SrHBr (strontium hydride bromide) (P4/nmm) by GW (G0W0 from PBE) -> theoretical minimum direct band gap 5.634 eV
Ge1 Ir2 Ni6 Si7 (Pm), biaxial ε∥ = +1%, (001) plane by LAK -> density of electronic states g(E) within roughly 0.4 eV on either side of the Fermi level 0.250 states/eV per atom
O6 Ru1 Sn1 Sr2 (I4/m), P = 10 GPa by DFT-r2SCAN -> net magnetic moment μ 0.20 μB/atom
As1 Mn1 Pt1 (F-43m) by DFT-PBE -> lowest Γ-point phonon frequency excluding acoustic modes (imaginary reported as negative) 163.7 cm^-1
AlTaO4 (aluminum tantalate) (C2/m) by DFT (LDA) -> theoretical minimum direct band gap 4.272 eV
cotunnite (lead(II) chloride) (Pnma), (010) biaxial strain, ε∥ = +3.6%, ε⊥ = 0 by DFT-PBE -> orientationally averaged effective hole mass (harmonic average) 2.957 m0, E_strain 7.213 meV atom⁻¹, mean biaxial stress (tension positive) 0.971 GPa
Hf1 O8 Zr3 (I-42m) by DFT-PBE -> cell volume per atom 11.4 Å³ per atom
C1 N2 Nb2 W1 (I4mm) by DFT-r2SCAN -> density of electronic states g(E) within roughly 0.2 eV on either side of the Fermi level 0.391 states/eV per atom